Calculated properties

Calculations on TiFe14Ge (001) in Cmmm, orthorhombic with RPBE yield an oxygen adsorption energy calculated with the RPBE functional of -0.841 eV.
With RPBE, we obtain for orthorhombic triiron boride (011) in Pnma, orthorhombic an oxygen adsorption energy calculated with the RPBE functional of -0.569 eV.
With RPBE, we obtain for Sr3Au2Zn3 (010) in Cmcm, orthorhombic an oxygen adsorption energy calculated with the RPBE functional of -1.40 eV, a carbon adsorption energy calculated with the RPBE functional of 3.30 eV and a ΔE_C* − ΔE_O* (RPBE) of 4.70 eV.
Calculations on the (001) surface of Ca2PtCu in P21/m (slab: large) with RPBE yield an oxygen adsorption energy calculated with the RPBE functional of -0.99 eV.